Task: estimate the r²SCAN with semicore states result for an O atom (bonded to 3 In at 2.03 to 2.17 Å) in amorphous ternary oxide containing indium and zinc in a mole ratio of 1 to 1 (pristine, quenched model 1) (remark: such values missed their lab check; a learned potential made the glass).
Answer: ¹⁷O quadrupolar coupling constant C_Q 6.14 MHz

Q: What does r²SCAN+rVV10 give for the 180° wall between polar domains on the (21-30) plane of wurtzite Al0.870Sc0.130N (IDB*, kink density 1 per 2.5 cells, wall displacement via kink migration, single random-alloy realization, 216 sites)?
A: The cell length a (monodomain) is 3.160 Å and the single-domain lattice constant c is 5.003 Å.

Task: estimate the r²SCAN on r²SCAN+rVV10 geometries result for a C atom (in C12H15HfO; bonded to 3 H and C; one of 2 alike) of the adsorbed product of the step O-Hf(MeCp)2(OMe)* + H2O → O-Hf(MeCp)2(OH)* + MeOH (earlier: Hf(MeCp)2Me(OMe) binds at O-H and loses Me as CH4) on hydroxylated (-111) surface of monoclinic HfO2 with 2.3 terminal and 2.3 bridging OH groups per nm² (adsorbed at an areal density of 0.76/nm²) (remark: the product may have lower forms).
Answer: initial-state Bader charge of C (no core hole) 0.02 e, Bader charge on C in the core-hole state, including the charge of the hole -1.10 e, adsorbate Bader electron gain in the core-hole state (overstates charge transfer) 0.12 and spread of initial-state C 1s binding-energy shifts over like sites (maximum minus minimum) 0.23 eV

Q: What does r²SCAN+rVV10 give for an α-In2Se3 bilayer whose upper layer (4-fold side up) shifts laterally from BaCcB to CbAaC over an AbBcA lower layer (4-fold side down) (+4% in-plane biaxial strain, sites labeled bottom to top, uppercase for anions and lowercase for cations) (remark: not checked against measurements; a change to the β form may be easier than sliding)?
A: The interlayer slip barrier is 29.53 meV per unit cell and the areal sliding energy barrier is 1.943 meV/Å².

Task: estimate the r²SCAN on r²SCAN+rVV10 geometries result for Sc in place of Al paired with a vacancy of N at the 180° domain wall on (10-10) in wurtzite AlN (the zigzag inversion boundary IDB*, charge +1, defect at (0.333, 0.667, 0) and (-0.333, 0.333, 0) of the non-polar parent's cell, one defect per 185 Å² of wall, wall moving held flat) (remark: not checked against measurements).
Answer: DW migration barrier, defect-free, same wall area 6.017 eV

Task: estimate the r²SCAN+rVV10 result for Cu(110) + 1.4 I/nm² (adsorbed on the bare surface) (0.72 nm² surface cell) (remark: from a provisional projection).
Answer: ⟨ICOHP⟩ of I–Cu bonds, added I bound to 4 Cu -0.82 eV and ICOBI_avg (I–Cu) for added I with 4 I–Cu bonds 0.14

Task: estimate the r2SCAN result for substitutional carbon on the silicon site in the vicinity of the polar-face 4H-SiC/SiO2 interface (1.4 Å into the 4H-SiC from interface 2, the C face, (000-1), of 4H-SiC against SiO2, at a site bonded to 4 C, Fermi level at the VBM of 4H-SiC, against graphite and Si) (remark: one site in one model; not checked against measurements).
Answer: formation energy of the defect with charge q = +1 3.71 eV, formation energy of the defect with charge q = 0 3.43 eV and formation energy of the defect with charge q = -1 6.43 eV

Task: estimate the r2SCAN result for As on In's site in zinc-blende InP (F-43m) (neutral).
Answer: As self-force constant (same in all directions) 7.1 eV/Å²

Q: What does harmonic transition-state theory on rev-vdW-DF2 give for CHOH(ads) → HCO(ads) + H(ads) on Si-terminated RhSi(011) (MnP type, axes b < a < c) (remark: this method missed its lab check on barriers)?
A: The lg(k_fwd/s⁻¹) at 200 °C is 9.9, the lg(k_fwd/s⁻¹) at 300 °C is 10.5, the lg(k_fwd/s⁻¹) at 400 °C is 10.9 and the lg(k_rev/s⁻¹) at 300 °C, site-normalised, unit coverages is 6.4.

Task: estimate the HSE06 result for ZrO2:La,Al (P21/c monoclinic), La on 3.12% and Al on 3.12% of cation sites, compensating vacancies on 1.56% of O sites (zero external stress, random alloy modelled by one Zr30LaAlO63 SQS) (remark: not checked against measurements).
Answer: calculated bandgap energy (counting any defect levels) 4.99 eV

Q: What does HSE06+rVV10 on r²SCAN+rVV10 geometries give for single Ni atom on freestanding graphene containing a C monovacancy at 6% biaxial tension (remark: not checked against measurements; the saddle is unconfirmed; assumes that the spin changes freely; leaving the opening costs more)?
A: The E_b for penetration through the sheet, from the landing site is 0.37 eV.

Q: What does ωB97M-V/SMD//B3LYP-D4 with 12 explicit outer waters give for the aqueous equilibrium C4H16N3³⁺ ⇌ C4H15N3²⁺ + H⁺ (ligand, in any protonation state: diethylenetriamine) (remark: the method's mean absolute error on like measurements is 1.1 log units)?
A: The acidity constant pK_a at 25 °C is 5.6 and the ΔG°_rxn(25 °C) is 32.0 kJ/mol.

Task: estimate the r²SCAN+rVV10 result for H2O adsorbed on a full inhibitor layer of HCOOH (bound by HCOOH → CHO2* + ½ H2; 7.6 per nm²) on clean ruthenium (0001) surface (1.57 nm² supercell).
Answer: supercell dipole moment change due to adsorption, positive when the positive end points to the vacuum 0.09 e Å, adsorption-induced work function change -0.11 eV, vibrational zero-point term in the adsorption energy 0.15 eV and ΔS_ads^harm at 250 °C, 1 bar -169 J/(mol K)

Task: estimate the ωB97M-V//ωB97X-D3(BJ) result for the gas-phase dissociative electron attachment e⁻ + MeOH → CH2OH + H⁻ (parent molecule: methanol) (remark: not checked against measurements).
Answer: thermochemical onset at 0 K 3.28 eV

Task: estimate the PBEsol result for antipolar orthorhombic (Pbca) ZrO2 with Sr on 3.12% of the cation sites and compensating vacancies on 1.56% of the O sites (clamped to the polar phase's (111) plane at -3% biaxial strain, in its own lowest orientation, one quasi-random Zr31SrO63 cell) (remark: not checked against measurements).
Answer: calculated bandgap energy (counting any defect levels) 3.78 eV

Task: estimate the ωB97M-V//ωB97X-D3(BJ) result for dissociative electron ionisation of an isolated MoOF3 molecule giving neutral MoOF2, F⁺ and 2 outgoing electrons (remark: not checked against measurements).
Answer: thermochemical onset at 0 K 22.04 eV